Relaxed structures from a DFT study of C on Si's site at the Si core of the basal 90° Shockley partial in SiC (P63mc)

They can include metastable forms and reference structures, such as a clean host or a free molecule. Learned potentials proposed many of the starting structures, and made any amorphous part.

The defect in the dipole's cell (C449Si447), relaxed in r2SCAN:
896
Lattice="19.5304 -20.1947 -1.4829 17.7455 20.1947 1.5496 0 0 12.3107" pbc="T T T"
C 7.011 -2.982 -0.083
Si 5.333 -2.255 -0.098
C 19.108 -17.967 -0.007
Si 20.906 -17.343 -0.017
C 15.697 -15.419 0.013
C 20.988 -15.449 0.002
Si 17.471 -14.796 0.01
Si 22.78 -14.824 0.003
C 17.503 -12.905 0.023
C 22.818 -12.918 0.024
Si 15.738 -12.278 0.027
Si 21.045 -12.283 0.025
Si 26.391 -12.31 0.045
C 10.43 -10.427 0.029
C 15.737 -10.399 0.038
C 21.054 -10.388 0.039
C 26.401 -10.391 0.048
Si 13.963 -9.784 0.039
Si 19.274 -9.758 0.041
Si 24.621 -9.743 0.044
C 8.648 -7.959 0.006
Si 10.42 -7.363 0.039
C 31.811 -5.299 0.042
Si 6.935 -4.857 -0.031
Si 28.185 -4.582 0.047
C 33.742 -2.806 0.022
C 28.175 -2.629 0.039
Si 31.982 -2.137 0.022
C 13.94 -7.905 0.052
C 19.251 -7.862 0.055
C 24.617 -7.826 0.052
C 29.973 -7.817 0.053
Si 15.695 -7.261 0.058
Si 21.023 -7.228 0.055
Si 26.4 -7.172 0.054
C 10.412 -5.513 0.061
C 15.643 -5.377 0.077
C 20.969 -5.337 0.067
C 26.386 -5.252 0.058
Si 12.138 -4.822 0.081
Si 17.39 -4.728 0.076
Si 22.738 -4.688 0.066
C 12.082 -2.936 0.125
C 17.273 -2.836 0.091
C 22.622 -2.797 0.076
Si 15.479 -2.22 0.109
Si 20.794 -2.188 0.081
Si 26.275 -2.071 0.065
C 15.25 -0.334 0.135
C 20.579 -0.305 0.09
C 26.089 -0.186 0.089
Si 18.771 0.322 0.097
Si 24.138 0.385 0.078
Si 10.319 -2.41 0.154
Si 13.425 0.278 0.187
C 9.895 -0.576 0.45
C 8.308 -0.561 1.102
C 29.608 -0.076 1.278
Si 7.89 -2.394 1.443
C 2.931 -0.318 1.43
Si 4.76 0.293 1.376
C 4.94 2.184 1.438
Si 6.779 2.769 1.442
Si 18.251 -17.33 1.536
C 23.66 -15.469 1.538
C 18.332 -15.439 1.546
Si 20.115 -14.809 1.545
Si 7.768 -7.356 1.539
C 7.78 -5.5 1.522
C 4.437 -2.877 1.454
Si 2.714 -2.214 1.463
Si 29.209 -2.021 1.507
C 34.89 -0.288 1.547
Si 36.692 0.335 1.537
Si 31.466 0.425 1.512
C 6.822 4.678 1.496
C 28.199 4.817 1.546
Si 10.43 10.445 1.543
C 15.8 12.314 1.537
C 21.101 12.281 1.536
Si 17.585 12.933 1.533
Si 22.873 12.882 1.536
Si 12.241 12.986 1.535
C 17.644 14.826 1.517
C 22.909 14.76 1.515
Si 14.101 15.491 1.519
Si 19.436 15.451 1.509
C 19.555 17.349 1.481
Si 17.813 17.997 1.49
Si 14.839 -14.774 1.556
C 14.86 -12.895 1.564
C 20.154 -12.911 1.561
C 25.491 -12.942 1.577
Si 13.092 -12.279 1.566
Si 18.386 -12.28 1.565
Si 23.715 -12.291 1.568
C 13.088 -10.413 1.574
C 18.39 -10.393 1.578
C 23.727 -10.385 1.58
Si 11.313 -9.815 1.571
Si 16.614 -9.766 1.58
Si 21.944 -9.751 1.58
Si 27.292 -9.741 1.59
C 11.301 -7.952 1.578
C 16.588 -7.877 1.594
C 21.93 -7.847 1.592
C 27.297 -7.812 1.592
Si 13.053 -7.303 1.593
Si 18.352 -7.242 1.596
Si 23.709 -7.203 1.593
Si 29.081 -7.165 1.593
C 13.018 -5.428 1.616
C 18.294 -5.356 1.61
C 23.669 -5.304 1.6
C 29.096 -5.231 1.586
Si 9.542 -4.922 1.601
Si 14.75 -4.754 1.62
Si 20.053 -4.713 1.608
Si 25.45 -4.632 1.597
Si 30.921 -4.644 1.58
C 14.649 -2.861 1.647
C 19.931 -2.822 1.617
C 25.367 -2.728 1.6
C 30.996 -2.729 1.562
Si 18.123 -2.202 1.628
Si 23.501 -2.154 1.607
Si 34.674 -2.182 1.558
C 17.915 -0.317 1.636
C 23.274 -0.275 1.607
Si 21.442 0.339 1.611
C 10.509 2.085 1.645
C 15.937 2.203 1.633
C 21.259 2.228 1.606
C 31.606 2.293 1.556
C 26.451 2.372 1.608
Si 12.303 2.77 1.64
Si 17.7 2.838 1.616
Si 22.999 2.871 1.602
Si 33.381 2.895 1.555
Si 28.194 2.955 1.564
C 12.237 4.675 1.598
C 17.614 4.727 1.594
C 22.927 4.755 1.585
Si 8.628 5.29 1.56
Si 14.021 5.334 1.594
Si 19.38 5.365 1.588
Si 24.672 5.415 1.579
Si 29.952 5.439 1.569
C 8.638 7.224 1.554
C 13.992 7.243 1.573
C 19.339 7.258 1.572
C 24.647 7.288 1.571
C 29.956 7.307 1.574
Si 12.205 7.869 1.567
Si 17.559 7.881 1.571
Si 22.872 7.887 1.57
Si 28.182 7.909 1.572
C 12.207 9.784 1.551
C 17.551 9.773 1.555
C 22.859 9.76 1.559
Si 15.777 10.411 1.551
Si 21.091 10.394 1.553
Si 26.399 10.371 1.566
C 9.557 -3.091 1.664
Si 12.866 -2.262 1.673
Si 16.103 0.309 1.661
C 12.574 -0.378 1.754
Si 26.679 0.53 1.785
Si 10.704 0.185 1.888
Si 7.492 0.206 2.751
C 5.619 -0.361 2.885
Si 28.835 0.571 2.918
Si 6.935 -4.857 3.047
C 7.011 -2.982 2.995
Si 5.333 -2.255 2.981
Si 2.074 0.322 2.98
C 7.686 2.105 2.97
C 2.243 2.214 2.999
Si 4.058 2.828 2.987
Si 5.933 5.335 3.037
Si 22.071 15.42 3.046
C 16.897 17.365 3.035
C 19.104 -17.968 3.071
Si 20.903 -17.344 3.061
C 15.693 -15.424 3.09
C 20.986 -15.45 3.079
Si 17.466 -14.8 3.089
Si 22.779 -14.825 3.081
C 17.502 -12.907 3.101
C 22.817 -12.919 3.102
Si 15.738 -12.277 3.106
Si 21.044 -12.284 3.103
Si 26.391 -12.31 3.122
C 10.428 -10.428 3.105
C 15.737 -10.398 3.117
C 21.054 -10.389 3.116
C 26.401 -10.391 3.126
Si 13.962 -9.784 3.117
Si 19.274 -9.758 3.119
Si 24.621 -9.742 3.122
C 8.648 -7.959 3.083
C 13.94 -7.905 3.13
C 19.251 -7.862 3.132
C 24.618 -7.824 3.13
C 29.973 -7.817 3.133
Si 10.42 -7.363 3.117
Si 15.695 -7.261 3.136
Si 21.023 -7.228 3.133
Si 26.401 -7.167 3.131
C 10.412 -5.513 3.139
C 20.968 -5.337 3.143
C 31.81 -5.304 3.119
C 26.386 -5.243 3.134
Si 22.738 -4.688 3.14
Si 28.182 -4.557 3.115
C 22.622 -2.795 3.144
C 33.731 -2.803 3.098
C 28.178 -2.563 3.091
Si 31.961 -2.143 3.101
C 20.577 -0.302 3.147
C 32.221 -0.254 3.065
Si 34.035 0.355 3.078
C 34.21 2.243 3.091
C 23.869 2.257 3.146
C 29.027 2.401 3.104
Si 9.545 2.694 3.137
Si 20.358 2.85 3.143
Si 25.577 2.957 3.145
Si 30.778 2.951 3.105
C 9.529 4.629 3.116
C 14.935 4.712 3.137
C 20.277 4.737 3.127
C 25.552 4.818 3.12
C 30.821 4.817 3.105
Si 11.321 5.3 3.128
Si 16.71 5.355 3.13
Si 22.033 5.378 3.122
Si 27.311 5.434 3.101
C 11.311 7.224 3.107
C 16.671 7.254 3.112
C 21.997 7.264 3.11
C 27.302 7.302 3.105
Si 9.532 7.871 3.093
Si 14.885 7.876 3.109
Si 20.221 7.882 3.108
Si 25.525 7.898 3.108
C 9.538 9.795 3.082
C 14.882 9.777 3.093
C 20.208 9.766 3.095
C 25.515 9.761 3.104
Si 13.105 10.423 3.088
Si 18.439 10.404 3.091
Si 23.741 10.378 3.096
C 13.125 12.338 3.075
C 18.458 12.3 3.075
C 23.741 12.253 3.08
Si 14.92 12.949 3.073
Si 20.235 12.917 3.072
C 14.975 14.846 3.06
C 20.289 14.807 3.052
Si 16.779 15.467 3.053
C 15.643 -5.377 3.155
Si 12.138 -4.822 3.159
Si 17.391 -4.728 3.153
C 12.082 -2.937 3.203
C 17.274 -2.836 3.168
Si 10.319 -2.41 3.232
Si 15.479 -2.22 3.186
Si 20.793 -2.186 3.151
Si 26.218 -2.065 3.158
C 15.251 -0.334 3.21
C 25.819 -0.223 3.246
Si 18.769 0.323 3.164
Si 24.04 0.366 3.188
C 13.244 2.171 3.19
C 18.605 2.216 3.154
Si 15.018 2.819 3.169
Si 13.425 0.278 3.264
C 9.896 -0.576 3.528
C 8.309 -0.561 4.18
C 4.436 -2.877 4.532
Si 7.89 -2.394 4.521
Si 2.713 -2.214 4.541
C 2.93 -0.318 4.508
C 29.599 -0.18 4.522
Si 4.759 0.293 4.454
C 4.939 2.184 4.516
Si 6.779 2.769 4.52
Si 18.245 -17.332 4.613
C 23.659 -15.47 4.615
C 18.331 -15.441 4.624
Si 14.833 -14.78 4.632
Si 20.113 -14.811 4.622
C 14.859 -12.898 4.642
C 20.153 -12.912 4.638
Si 13.092 -12.278 4.644
Si 18.385 -12.281 4.642
Si 23.715 -12.291 4.646
Si 11.312 -9.817 4.649
Si 7.768 -7.357 4.617
C 7.78 -5.5 4.6
C 30.993 -2.749 4.643
Si 34.664 -2.183 4.635
Si 29.199 -2.031 4.626
C 34.866 -0.288 4.621
Si 36.678 0.335 4.612
Si 31.386 0.392 4.604
C 31.59 2.276 4.632
Si 33.362 2.884 4.633
C 6.822 4.678 4.574
C 28.183 4.852 4.644
Si 8.628 5.29 4.637
Si 29.949 5.442 4.647
C 8.638 7.224 4.631
C 19.34 7.258 4.649
C 24.646 7.294 4.649
Si 12.205 7.869 4.644
Si 17.56 7.88 4.648
Si 22.871 7.889 4.647
C 12.207 9.784 4.629
C 17.551 9.773 4.633
C 22.858 9.762 4.636
Si 10.43 10.445 4.622
Si 15.777 10.411 4.629
Si 21.09 10.394 4.631
Si 26.398 10.371 4.643
C 15.799 12.314 4.614
C 21.1 12.282 4.614
Si 17.585 12.933 4.611
Si 22.873 12.883 4.614
Si 12.241 12.984 4.612
C 17.644 14.826 4.595
C 22.909 14.76 4.593
Si 14.097 15.492 4.597
Si 19.435 15.452 4.587
C 19.554 17.35 4.56
Si 17.811 17.997 4.569
C 18.007 19.893 4.556
C 25.49 -12.942 4.654
C 13.088 -10.412 4.653
C 18.39 -10.393 4.655
C 23.727 -10.385 4.657
Si 16.614 -9.765 4.658
Si 21.943 -9.752 4.658
Si 27.292 -9.74 4.667
C 11.301 -7.954 4.656
C 16.588 -7.876 4.672
C 21.928 -7.849 4.669
C 27.296 -7.81 4.669
Si 13.053 -7.303 4.67
Si 18.352 -7.242 4.674
Si 23.706 -7.205 4.67
Si 29.077 -7.157 4.668
C 13.018 -5.429 4.693
C 18.294 -5.354 4.688
C 23.663 -5.308 4.678
C 29.089 -5.218 4.662
Si 9.542 -4.922 4.679
Si 14.751 -4.754 4.698
Si 20.053 -4.711 4.685
Si 25.442 -4.64 4.678
Si 30.921 -4.648 4.658
C 9.557 -3.091 4.742
C 14.65 -2.861 4.725
C 19.932 -2.819 4.692
C 25.342 -2.748 4.686
Si 18.124 -2.2 4.704
Si 23.475 -2.152 4.689
C 17.915 -0.315 4.709
C 23.171 -0.281 4.697
Si 16.104 0.309 4.736
Si 21.394 0.337 4.695
C 10.51 2.085 4.723
C 15.936 2.203 4.71
C 21.241 2.23 4.684
C 26.428 2.378 4.684
Si 12.304 2.77 4.717
Si 17.7 2.838 4.693
Si 22.981 2.876 4.679
Si 28.166 3 4.652
C 12.237 4.675 4.676
C 17.614 4.727 4.671
C 22.921 4.76 4.663
Si 14.021 5.334 4.672
Si 19.38 5.364 4.664
Si 24.667 5.424 4.658
C 13.992 7.243 4.651
C 29.957 7.312 4.653
Si 28.181 7.906 4.65
Si 12.866 -2.262 4.751
C 12.576 -0.378 4.832
Si 26.585 0.517 4.851
Si 10.705 0.185 4.966
Si 7.493 0.206 5.828
C 5.62 -0.361 5.962
C 7.686 2.105 6.048
C 19.103 -17.969 6.148
Si 20.903 -17.344 6.138
Si 6.935 -4.857 6.124
C 7.011 -2.983 6.073
Si 5.333 -2.255 6.058
Si 2.07 0.322 6.057
Si 28.734 0.526 6.121
C 2.241 2.214 6.076
Si 4.057 2.827 6.064
Si 5.932 5.335 6.114
Si 20.235 12.917 6.149
C 14.974 14.847 6.138
C 20.289 14.807 6.13
Si 22.071 15.42 6.123
Si 16.777 15.468 6.131
C 16.891 17.367 6.112
C 20.986 -15.45 6.157
C 15.692 -15.425 6.168
Si 17.465 -14.8 6.166
Si 22.779 -14.825 6.158
C 17.502 -12.908 6.179
C 22.817 -12.919 6.18
Si 15.738 -12.278 6.182
Si 21.044 -12.284 6.18
Si 26.391 -12.309 6.2
C 10.428 -10.429 6.186
C 15.737 -10.399 6.194
C 21.053 -10.389 6.194
C 26.4 -10.391 6.203
Si 13.963 -9.784 6.195
Si 19.273 -9.758 6.197
Si 24.62 -9.742 6.199
C 8.648 -7.96 6.162
C 13.941 -7.905 6.208
C 19.25 -7.863 6.21
C 24.616 -7.826 6.208
C 29.97 -7.813 6.209
Si 10.42 -7.363 6.194
Si 15.696 -7.26 6.214
Si 21.022 -7.228 6.21
Si 26.399 -7.169 6.209
C 10.412 -5.513 6.216
C 15.644 -5.376 6.232
C 20.966 -5.338 6.221
C 31.809 -5.309 6.198
C 26.382 -5.25 6.213
Si 12.138 -4.822 6.236
Si 17.392 -4.727 6.231
Si 22.735 -4.69 6.22
Si 28.173 -4.553 6.202
C 17.277 -2.834 6.246
C 22.611 -2.799 6.227
C 33.728 -2.805 6.177
C 28.161 -2.574 6.191
Si 20.785 -2.183 6.233
Si 26.194 -2.061 6.23
Si 31.955 -2.145 6.18
C 20.548 -0.302 6.236
C 32.206 -0.258 6.155
Si 18.756 0.323 6.247
Si 23.973 0.365 6.248
Si 34.013 0.353 6.16
C 18.599 2.216 6.234
C 34.205 2.24 6.168
C 23.848 2.26 6.219
C 29.003 2.378 6.177
Si 9.545 2.694 6.215
Si 15.019 2.819 6.247
Si 20.351 2.852 6.223
Si 30.758 2.93 6.176
Si 25.556 2.964 6.216
C 9.529 4.629 6.194
C 14.936 4.712 6.215
C 20.275 4.738 6.206
C 25.544 4.827 6.197
C 30.814 4.807 6.182
Si 11.321 5.3 6.206
Si 16.71 5.354 6.208
Si 22.032 5.38 6.201
Si 27.301 5.452 6.188
C 11.311 7.225 6.185
C 16.672 7.254 6.19
C 21.997 7.266 6.189
C 27.297 7.314 6.19
Si 9.532 7.871 6.171
Si 14.885 7.876 6.187
Si 20.221 7.882 6.187
Si 25.522 7.903 6.189
C 9.537 9.795 6.16
C 14.882 9.776 6.171
C 20.208 9.766 6.173
C 25.512 9.765 6.183
Si 13.105 10.423 6.166
Si 18.439 10.404 6.169
Si 23.739 10.38 6.174
C 13.125 12.336 6.153
C 18.458 12.301 6.153
C 23.74 12.254 6.158
Si 14.919 12.949 6.151
C 12.083 -2.937 6.281
Si 10.32 -2.41 6.309
Si 15.481 -2.219 6.264
C 15.254 -0.333 6.289
C 25.707 -0.238 6.28
Si 13.427 0.279 6.342
C 13.244 2.171 6.268
C 9.896 -0.576 6.606
C 8.309 -0.561 7.257
Si 4.759 0.293 7.53
C 4.436 -2.877 7.609
Si 7.89 -2.394 7.598
Si 2.713 -2.214 7.617
C 2.93 -0.318 7.583
C 4.939 2.184 7.593
Si 6.779 2.769 7.597
C 19.551 17.35 7.637
Si 17.807 17.997 7.646
C 17.998 19.893 7.631
Si 18.249 -17.331 7.69
C 23.66 -15.469 7.693
C 18.331 -15.44 7.702
Si 14.835 -14.777 7.707
Si 20.114 -14.81 7.699
C 14.859 -12.897 7.719
C 20.154 -12.911 7.716
C 25.49 -12.942 7.732
Si 13.092 -12.28 7.72
Si 18.385 -12.281 7.719
Si 23.715 -12.291 7.723
C 13.088 -10.413 7.731
C 18.39 -10.393 7.733
C 23.727 -10.385 7.735
Si 11.313 -9.815 7.726
Si 16.614 -9.766 7.736
Si 21.943 -9.752 7.735
Si 27.292 -9.739 7.745
C 11.302 -7.953 7.734
C 16.588 -7.876 7.75
C 21.928 -7.849 7.747
C 27.296 -7.81 7.748
Si 7.768 -7.357 7.694
Si 13.053 -7.302 7.748
Si 23.706 -7.205 7.748
Si 29.076 -7.156 7.748
C 7.78 -5.5 7.678
C 29.088 -5.216 7.744
Si 30.92 -4.649 7.735
C 30.993 -2.753 7.725
Si 34.661 -2.183 7.712
Si 29.198 -2.026 7.732
C 34.858 -0.287 7.702
C 29.612 -0.184 7.731
Si 36.674 0.335 7.691
Si 31.384 0.387 7.706
C 31.59 2.273 7.71
C 26.412 2.387 7.744
Si 33.36 2.882 7.707
Si 28.154 2.994 7.714
C 6.822 4.678 7.651
C 22.92 4.761 7.743
C 28.181 4.85 7.724
Si 8.628 5.29 7.715
Si 14.021 5.334 7.749
Si 19.38 5.364 7.744
Si 24.667 5.424 7.738
Si 29.947 5.44 7.721
C 8.638 7.224 7.709
C 13.992 7.243 7.728
C 19.34 7.258 7.728
C 24.645 7.294 7.73
C 29.956 7.31 7.73
Si 12.205 7.87 7.722
Si 17.559 7.88 7.726
Si 22.871 7.889 7.727
Si 28.181 7.905 7.733
C 12.206 9.785 7.706
C 17.551 9.773 7.711
C 22.858 9.762 7.715
Si 10.429 10.448 7.699
Si 15.776 10.411 7.707
Si 21.09 10.394 7.709
Si 26.398 10.37 7.722
C 15.799 12.314 7.692
C 21.1 12.281 7.692
Si 17.584 12.933 7.689
Si 22.873 12.883 7.692
Si 12.24 12.983 7.691
C 17.643 14.827 7.672
C 22.909 14.76 7.67
Si 14.095 15.491 7.675
Si 19.434 15.452 7.664
Si 18.352 -7.242 7.751
C 13.018 -5.428 7.771
C 18.294 -5.354 7.766
C 23.662 -5.309 7.757
Si 9.542 -4.922 7.756
Si 14.751 -4.754 7.776
Si 20.053 -4.711 7.764
Si 25.441 -4.641 7.755
C 9.557 -3.091 7.819
C 14.65 -2.86 7.802
C 19.932 -2.818 7.776
C 25.335 -2.753 7.763
Si 12.867 -2.262 7.828
Si 18.124 -2.2 7.786
Si 23.469 -2.151 7.768
C 17.915 -0.315 7.797
C 23.145 -0.282 7.779
Si 16.104 0.309 7.819
Si 21.38 0.337 7.778
Si 26.58 0.51 7.767
C 10.51 2.085 7.801
C 15.936 2.203 7.79
C 21.237 2.231 7.765
Si 12.304 2.77 7.795
Si 17.699 2.838 7.774
Si 22.978 2.877 7.757
C 12.237 4.675 7.753
C 17.614 4.727 7.751
C 12.576 -0.378 7.909
Si 10.705 0.185 8.043
Si 7.492 0.206 8.906
C 5.619 -0.361 9.039
Si 5.333 -2.255 9.135
Si 2.074 0.322 9.132
C 7.686 2.105 9.125
Si 4.058 2.828 9.141
C 19.108 -17.968 9.224
Si 20.906 -17.343 9.215
C 15.695 -15.42 9.245
C 20.988 -15.449 9.234
Si 17.469 -14.797 9.244
Si 22.78 -14.824 9.236
C 8.649 -7.96 9.239
Si 6.935 -4.857 9.202
C 7.011 -2.982 9.15
Si 34.025 0.355 9.249
C 2.243 2.214 9.153
C 34.207 2.242 9.245
C 29.016 2.392 9.243
Si 30.767 2.941 9.24
Si 5.933 5.335 9.191
Si 9.532 7.871 9.248
C 9.537 9.795 9.237
C 14.882 9.777 9.248
Si 13.105 10.423 9.244
Si 18.439 10.404 9.246
C 13.125 12.337 9.232
C 18.458 12.3 9.23
C 23.741 12.253 9.235
Si 14.919 12.95 9.229
Si 20.235 12.917 9.227
C 14.973 14.847 9.216
C 20.289 14.807 9.207
Si 22.071 15.42 9.201
Si 16.776 15.468 9.209
C 16.889 17.368 9.191
C 17.502 -12.906 9.257
C 22.817 -12.919 9.257
Si 15.737 -12.279 9.259
Si 21.045 -12.283 9.258
Si 26.391 -12.31 9.277
C 10.43 -10.427 9.263
C 15.736 -10.4 9.272
C 21.054 -10.389 9.272
C 26.401 -10.391 9.281
Si 13.963 -9.784 9.272
Si 19.274 -9.758 9.274
Si 24.621 -9.742 9.277
C 13.941 -7.905 9.285
C 19.251 -7.862 9.288
C 24.617 -7.824 9.285
C 29.972 -7.816 9.285
Si 10.42 -7.363 9.272
Si 15.696 -7.26 9.291
Si 21.023 -7.228 9.288
Si 26.401 -7.166 9.287
C 10.412 -5.513 9.294
C 15.643 -5.377 9.31
C 20.968 -5.337 9.3
C 31.809 -5.304 9.278
C 26.385 -5.242 9.293
Si 12.138 -4.822 9.314
Si 17.391 -4.727 9.309
Si 22.737 -4.688 9.3
Si 28.18 -4.551 9.289
C 17.275 -2.835 9.325
C 22.619 -2.796 9.314
C 33.728 -2.802 9.258
C 28.174 -2.549 9.292
Si 15.48 -2.219 9.342
Si 20.791 -2.184 9.317
Si 26.2 -2.058 9.29
Si 31.955 -2.143 9.258
C 20.568 -0.301 9.333
C 32.205 -0.254 9.261
C 25.727 -0.236 9.28
Si 18.765 0.323 9.336
Si 23.993 0.366 9.298
Si 28.74 0.556 9.296
C 13.244 2.171 9.346
C 18.603 2.216 9.316
C 23.857 2.259 9.294
Si 9.545 2.694 9.292
Si 15.018 2.819 9.326
Si 20.356 2.85 9.305
Si 25.566 2.961 9.277
C 9.529 4.629 9.271
C 14.935 4.712 9.293
C 20.276 4.737 9.287
C 25.548 4.822 9.28
C 30.817 4.811 9.258
Si 11.321 5.3 9.283
Si 16.71 5.354 9.286
Si 22.032 5.379 9.281
Si 27.31 5.431 9.274
C 11.311 7.225 9.263
C 16.671 7.254 9.268
C 21.997 7.265 9.268
C 27.302 7.3 9.275
Si 14.885 7.876 9.265
Si 20.221 7.882 9.265
Si 25.525 7.897 9.27
C 20.208 9.766 9.25
C 25.515 9.761 9.261
Si 23.741 10.378 9.252
C 12.083 -2.936 9.358
Si 10.319 -2.41 9.386
C 15.252 -0.334 9.369
Si 13.426 0.278 9.421
C 9.896 -0.576 9.683
C 8.308 -0.561 10.335
Si 4.76 0.293 10.608
C 4.437 -2.877 10.687
Si 7.89 -2.394 10.675
Si 2.714 -2.214 10.695
C 2.931 -0.318 10.661
Si 26.647 0.514 10.686
C 4.94 2.184 10.671
Si 6.779 2.769 10.674
C 6.822 4.678 10.729
C 17.644 14.827 10.749
C 22.909 14.76 10.748
Si 19.435 15.452 10.742
C 19.554 17.35 10.714
Si 17.81 17.997 10.722
C 18.006 19.893 10.704
Si 18.256 -17.328 10.767
C 23.66 -15.469 10.77
C 18.334 -15.438 10.779
Si 14.837 -14.783 10.787
Si 20.116 -14.809 10.777
C 14.855 -12.902 10.797
C 20.155 -12.91 10.794
C 25.491 -12.942 10.809
Si 13.091 -12.28 10.798
Si 18.387 -12.28 10.797
Si 23.715 -12.291 10.801
C 13.088 -10.414 10.808
C 18.39 -10.392 10.811
C 23.727 -10.385 10.813
Si 11.313 -9.815 10.804
Si 16.614 -9.765 10.813
Si 21.944 -9.751 10.813
Si 27.292 -9.741 10.823
C 11.302 -7.952 10.811
C 16.588 -7.876 10.827
C 21.93 -7.847 10.825
C 27.297 -7.811 10.825
Si 7.768 -7.357 10.772
Si 13.053 -7.302 10.826
Si 18.352 -7.242 10.829
Si 23.709 -7.203 10.826
Si 29.08 -7.164 10.822
C 7.78 -5.5 10.755
C 13.018 -5.428 10.849
C 18.294 -5.355 10.844
C 23.668 -5.304 10.835
C 29.094 -5.229 10.819
Si 9.542 -4.922 10.834
Si 20.053 -4.712 10.842
Si 25.448 -4.633 10.836
Si 30.918 -4.641 10.813
C 30.989 -2.726 10.807
Si 34.673 -2.182 10.788
C 34.89 -0.288 10.773
Si 36.691 0.335 10.765
Si 31.44 0.429 10.808
C 21.254 2.229 10.846
C 31.6 2.293 10.787
C 26.448 2.367 10.808
Si 22.993 2.873 10.834
Si 28.192 2.942 10.793
Si 33.377 2.894 10.784
C 12.237 4.675 10.831
C 17.614 4.727 10.829
C 22.925 4.757 10.823
C 28.198 4.809 10.824
Si 8.628 5.29 10.792
Si 14.021 5.334 10.827
Si 19.38 5.365 10.822
Si 24.67 5.418 10.818
Si 29.95 5.435 10.798
C 8.638 7.224 10.786
C 13.992 7.243 10.806
C 19.34 7.258 10.806
C 24.646 7.29 10.81
C 29.956 7.305 10.809
Si 12.205 7.869 10.8
Si 17.559 7.881 10.804
Si 22.872 7.888 10.805
Si 28.182 7.908 10.809
C 12.207 9.784 10.784
C 17.551 9.773 10.788
C 22.859 9.761 10.793
Si 10.43 10.446 10.776
Si 15.777 10.411 10.785
Si 21.091 10.394 10.787
Si 26.399 10.371 10.799
C 15.799 12.314 10.77
C 21.101 12.281 10.769
Si 17.585 12.933 10.766
Si 22.873 12.882 10.769
Si 12.24 12.985 10.769
Si 14.096 15.492 10.753
Si 14.751 -4.754 10.853
C 9.557 -3.091 10.897
C 14.649 -2.861 10.88
C 19.931 -2.821 10.854
C 25.361 -2.731 10.85
Si 12.866 -2.262 10.906
Si 18.123 -2.202 10.864
Si 23.493 -2.152 10.851
Si 29.196 -2.011 10.861
C 17.915 -0.317 10.876
C 23.241 -0.275 10.878
Si 16.103 0.309 10.897
Si 21.428 0.338 10.87
C 10.509 2.085 10.878
C 15.937 2.203 10.868
Si 12.303 2.77 10.873
Si 17.7 2.838 10.852
C 12.575 -0.378 10.987
C 29.558 -0.069 11.019
Si 10.704 0.185 11.121
Si 7.492 0.206 11.984
C 5.619 -0.361 12.117
Si 2.076 0.322 12.211
C 7.686 2.105 12.203
C 2.244 2.214 12.231
Si 4.059 2.828 12.219
C 32.279 -0.253 12.312
Si 34.066 0.353 12.315
C 29.307 0.633 12.307
C 29.054 2.146 12.328
C 34.216 2.244 12.322
Si 30.795 2.934 12.329
C 9.529 4.629 12.349
C 30.806 4.797 12.337
Si 5.933 5.335 12.269
Si 27.311 5.441 12.341
C 11.311 7.225 12.34
C 16.671 7.254 12.345
C 21.997 7.263 12.345
C 27.3 7.306 12.345
Si 9.532 7.871 12.326
Si 14.885 7.876 12.342
Si 20.221 7.882 12.342
Si 25.524 7.9 12.344
C 9.538 9.795 12.315
C 14.882 9.777 12.326
C 20.209 9.766 12.328
C 25.514 9.762 12.338
Si 13.105 10.423 12.321
Si 18.439 10.404 12.324
Si 23.741 10.379 12.329
C 13.126 12.337 12.31
C 18.458 12.3 12.307
C 23.741 12.253 12.313
Si 14.92 12.949 12.306
Si 20.235 12.917 12.304
C 14.975 14.847 12.292
C 20.289 14.806 12.284
Si 22.071 15.42 12.278
Si 16.779 15.467 12.286
C 16.897 17.365 12.267
C 13.243 2.171 12.423
C 18.607 2.215 12.392
C 23.889 2.259 12.373
Si 9.545 2.694 12.37
Si 15.018 2.819 12.403
Si 20.36 2.85 12.38
Si 25.597 2.942 12.363
C 14.935 4.712 12.371
C 20.277 4.737 12.363
C 25.559 4.809 12.353
Si 11.321 5.3 12.361
Si 16.709 5.355 12.364
Si 22.034 5.377 12.358
C 18.009 19.893 13.785
